{"compound": "MoIrCo3Ni3", "space_group": "P-4m2", "system": "Fe dopant on a Ni site (next to 4 Co, 4 Ir and 4 Ni), substituted fraction x = 1/12", "method": "DFT-PBEsol", "unit cell dimension a [Å]": 3.559, "unit-cell edge length c [Å]": 7.163, "average nearest-neighbor distance at the 12-coordinate dopant site [Å]": 2.531, "lattice volume change on a per-atom basis [%]": 0.171}
{"compound": "Ca2Ga2Al5", "space_group": "P4/mmm", "system": "Si substituting for Ga, 1 in 8", "method": "DFT (r2SCAN)", "unit cell dimension a [Å]": 4.176, "unit-cell edge length c [Å]": 10.14, "average nearest-neighbor distance at the 5-coordinate dopant site [Å]": 2.574, "lattice volume change on a per-atom basis [%]": -0.396}
{"compound": "Ta2Al", "space_group": "I41/amd", "method": "DFT (r2SCAN)", "unit cell dimension a [Å]": 3.975, "unit-cell edge length c [Å]": 26.01}
{"compound": "GaSiTe4", "space_group": "I-4", "system": "I dopant on a Te site, substituted fraction x = 1/20", "method": "DFT (r2SCAN)", "unit cell dimension a [Å]": 6.101, "unit-cell edge length c [Å]": 10.72, "average nearest-neighbor distance at the 2-coordinate dopant site [Å]": 2.707, "lattice volume change on a per-atom basis [%]": 2.253}
{"compound": "L12 Ni3Ge", "system": "Nb dopant on a Ge site, substituted fraction x = 1/8", "method": "DFT (r2SCAN)", "unit cell dimension a [Å]": 3.547, "average nearest-neighbor distance at the 12-coordinate dopant site [Å]": 2.530, "lattice volume change on a per-atom basis [%]": 1.195}
{"compound": "ordered Si0.5Ge0.375Sn0.125", "space_group": "Amm2", "method": "DFT (r2SCAN)", "unit cell dimension a [Å]": 4.002, "b lattice parameter [Å]": 8.033, "unit-cell edge length c [Å]": 11.34}
{"compound": "CaLaPdCu", "space_group": "F-43m", "system": "Lu substituting for La, 1 in 8", "method": "DFT (r2SCAN)", "unit cell dimension a [Å]": 7.147, "average nearest-neighbor distance at the 8-coordinate dopant site [Å]": 2.927, "lattice volume change on a per-atom basis [%]": -1.623}
{"compound": "CaCdGe", "space_group": "P4/nmm", "method": "DFT (r2SCAN)", "unit cell dimension a [Å]": 4.406, "unit-cell edge length c [Å]": 7.357, "density ρ [g/cc]": 5.235, "⟨d_NN⟩ [Å]": 2.928, "mean interatomic distance between cadmium and its 12 nearest neighbouring atoms [Å]": 3.093}
{"compound": "ordered In0.25Al0.75P0.25As0.75", "space_group": "P3m1", "system": "S dopant on a P site (next to 3 Al and 1 In), substituted fraction x = 1/6", "method": "DFT (r2SCAN)", "unit cell dimension a [Å]": 4.056, "unit-cell edge length c [Å]": 26.60, "average nearest-neighbor distance at the 4-coordinate dopant site [Å]": 2.547, "lattice volume change on a per-atom basis [%]": 0.519}
{"compound": "ordered InAs0.5Sb0.5", "space_group": "Pm", "method": "DFT (r2SCAN)", "unit cell dimension a [Å]": 6.321, "b lattice parameter [Å]": 4.478, "unit-cell edge length c [Å]": 13.47}
{"compound": "chalcopyrite ZnSiAs2", "space_group": "I-42d", "system": "Ti substituting for Si, 12.5% Ti", "method": "hybrid DFT (HSE06)", "unit cell dimension a [Å]": 5.633, "unit-cell edge length c [Å]": 11.01, "average nearest-neighbor distance at the 4-coordinate dopant site [Å]": 2.451, "lattice volume change on a per-atom basis [%]": 1.127}
{"compound": "InSe", "system": "(001) film, about 9 Å thick", "method": "DFT-PBEsol", "unit cell dimension a [Å]": 4.108, "⟨d_NN⟩ [Å]": 2.882, "thickness between the outermost atoms [Å]": 5.987}
{"compound": "TaRhCu2", "space_group": "I-4m2", "method": "DFT (r2SCAN)", "unit cell dimension a [Å]": 3.761, "unit-cell edge length c [Å]": 7.663}
{"compound": "HgS", "space_group": "C2", "method": "r2SCAN+rVV10", "unit cell dimension a [Å]": 14.42, "b lattice parameter [Å]": 8.318, "unit-cell edge length c [Å]": 9.534}
{"compound": "A15 W", "system": "substitutional Sn (14-fold site), substituted fraction x = 1/32", "method": "DFT (r2SCAN)", "unit cell dimension a [Å]": 5.065, "average nearest-neighbor distance at the 14-coordinate dopant site [Å]": 2.969, "lattice volume change on a per-atom basis [%]": 0.657}
{"compound": "AlB2-type VB2", "space_group": "P6/mmm", "system": "Mo substituting for V, 1 in 8", "method": "DFT (r2SCAN)", "unit cell dimension a [Å]": 2.998, "unit-cell edge length c [Å]": 3.039, "average nearest-neighbor distance at the 12-coordinate dopant site [Å]": 2.331, "lattice volume change on a per-atom basis [%]": 1.717}
{"compound": "Al4Hf2ZrC6", "space_group": "R-3m", "system": "Sn dopant on an Al site (site 1 of 2), substituted fraction x = 1/16", "method": "DFT (r2SCAN)", "unit cell dimension a [Å]": 3.328, "unit-cell edge length c [Å]": 49.32, "average nearest-neighbor distance at the 4-coordinate dopant site [Å]": 2.175, "lattice volume change on a per-atom basis [%]": 1.061}
{"compound": "Y2Fe2CSn2", "space_group": "C2/m", "method": "DFT-PBEsol", "unit cell dimension a [Å]": 11.06, "b lattice parameter [Å]": 4.055, "unit-cell edge length c [Å]": 7.087, "density ρ [g/cc]": 7.085, "⟨d_NN⟩ [Å]": 2.205, "angle between the a and c axes of the conventional cell [degrees]": 127.4}
{"compound": "Ba2ZrPdO6", "space_group": "Fm-3m", "system": "Ti dopant on a Zr site, substituted fraction x = 1/4", "method": "DFT (r2SCAN)", "unit cell dimension a [Å]": 8.148, "average nearest-neighbor distance at the 6-coordinate dopant site [Å]": 2.003, "lattice volume change on a per-atom basis [%]": -1.555}
{"compound": "W2MoN3", "space_group": "P-6m2", "system": "S dopant on a N site (next to 6 W), substituted fraction x = 1/12", "method": "DFT-PBEsol", "unit cell dimension a [Å]": 2.880, "unit-cell edge length c [Å]": 8.668, "average nearest-neighbor distance at the 6-coordinate dopant site [Å]": 2.325, "lattice volume change on a per-atom basis [%]": 3.400}
{"compound": "YZn3N3", "space_group": "P63/mmc", "system": "Si dopant on a N site (6-fold site), doped with 16.7% silicon", "method": "DFT (r2SCAN)", "unit cell dimension a [Å]": 3.447, "unit-cell edge length c [Å]": 18.32, "average nearest-neighbor distance at the 6-coordinate dopant site [Å]": 2.674, "lattice volume change on a per-atom basis [%]": 9.376}
{"compound": "rutile GeO2", "space_group": "P42/mnm", "system": "Rh substituting for Ge, 1 in 8", "method": "DFT (r2SCAN)", "unit cell dimension a [Å]": 4.420, "unit-cell edge length c [Å]": 2.905, "average nearest-neighbor distance at the 6-coordinate dopant site [Å]": 1.959, "lattice volume change on a per-atom basis [%]": 1.652}
{"compound": "BaIr2BP", "space_group": "I4mm", "method": "DFT (r2SCAN)", "unit cell dimension a [Å]": 3.940, "unit-cell edge length c [Å]": 12.06}
{"compound": "H3OBr", "space_group": "R3m", "system": "N dopant on an O site, substituted fraction x = 1/9", "method": "r2SCAN+D3(BJ)", "unit cell dimension a [Å]": 5.036, "unit-cell edge length c [Å]": 8.898, "average nearest-neighbor distance at the 3-coordinate dopant site [Å]": 1.028, "lattice volume change on a per-atom basis [%]": 0.667}